cubic Y2O3 [Ia-3], Al on Y's site next to Hf on Y's site, charge 0, C1 symmetry, atom: the defect's Al, with 4 O as neighbours by r²SCAN => highest single-atom vibrational wavenumber with all other atoms frozen 490 cm-1, single-atom vibrational frequency along the axis of intermediate stiffness with all other atoms frozen 457 cm-1, Einstein wavenumber along the softest principal axis (all other atoms fixed) 372 cm-1
o-HfO2 [Pca2_1, orthorhombic], F incorporated on the O sublattice complexed with F incorporated on the O sublattice, charge -1, spin 1/2, on the O site with 3 Hf at a mean 2.10 Å and the O site with 4 Hf at a mean 2.18 Å, about C1 symmetry, nucleus: F with 3 Hf at 2.19 to 2.35 Å, 1 F at 2.24 Å and 3 O at 2.40 to 2.47 Å, part of the defect, 5.13 Å from the atom with the most spin by r²SCAN on HSE06 geometries (remark: this charge is never the stable one; the electron may be partly the host's own; in a test radical the isotropic part was over 25% off the all-electron value) => Fermi contact hyperfine constant for ¹⁹F -0.69 MHz, axial component b of the fluorine-19 hyperfine interaction (A∥ = a_iso + 2b) -0.61 MHz